formula  space group  system  method  result
aktashite (Cu6Hg3As4S12)  -  under uniaxial strain of +1.5% in the [0001] direction  DFT-LDA  theoretical electronic band gap 0.29 eV
ordered In0.5Ga0.5Sb  R-3m  -  DFT-LDA  density of states within about 0.2 eV of the Fermi energy 0.595 states/eV per atom; mean magnitude of the group velocity on the Fermi surface 8.960 10⁵ m/s
Mg7V  I4/mmm  under biaxial strain of -2.4% in the (110) plane  DFT-LDA  magnetic moment 0.00 μ_B/atom
HfSeTe  Cm  Cm ordering, 54% unlike pairs  r2SCAN meta-GGA  theoretical electronic band gap 0.00 eV
HfTiSi2O8  I-4m2  -  DFT-LDA  electron effective mass 3.10 m₀
AgAu2N  P4/mmm  +0.5% biaxial strain in the (001) plane  DFT (PBEsol)  lowest optical-branch frequency at the BZ center (negative for an imaginary mode) -25.62 cm-1
BaSrTiSnO6  F-43m  under biaxial strain of -4.5% in the (001) plane  GW (G0W0 from PBE)  theoretical electronic band gap 5.28 eV
Cd3SnS2Te2  P4/mmm  at a pressure of 0.5 GPa  vdW-DF-cx  density of states within about 0.2 eV of the Fermi energy 0.193 states/eV per atom
NbNi4Sn  F-43m  at the lattice parameters of ZrNi4Sn  r2SCAN meta-GGA  density of states within about 0.2 eV of the Fermi energy 0.560 states/eV per atom; spin polarization ratio near the Fermi energy -25.71 %; largest local magnetic moment (spin contribution) 0.306 μ_B
NaLaHf2O6  I-42m  -  WC  theoretical electronic band gap 3.89 eV
NbAg  P4/mmm  under biaxial strain of -3% in the (001) plane  DFT (PBEsol)  lattice parameter a 2.660 angstrom; unit cell dimension c 4.614 angstrom; density ρ 10.21 g/cm3; average distance from each atom to its closest neighbor 2.660 angstrom; shortest Ag–X distance (X in the first shell) 2.660 angstrom; longest center-to-vertex distance in the Ag coordination polyhedron 2.977 angstrom
W2Nb3  Fmmm  -  DFT (PBEsol)  θD from elastic constants 325.1 K